Simulation summary

Formula  Case  Method  e²qQ/h of ²⁷Al [MHz]  net unpaired spin inside the atomic Voronoi polyhedron [electrons]
corundum (aluminum oxide)  Fe interstitial, charge +1, spin 3/2, about Ci symmetry, nucleus: Al with 6 O at 1.83 to 2.03 Å, 2.82 Å from the atom with the most spin, mean of 2 alike  DD-PBE0 on HSE06 geometries  1.95  -0.001
w-aluminum nitride  C-for-Al substitution, charge +2, spin 1/2, about Cs symmetry, nucleus: Al with 4 N at 1.89 to 1.90 Å, 4.61 Å from the atom with the most spin, mean of 2 alike  PBEsol on HSE06 geometries  1.59  0.005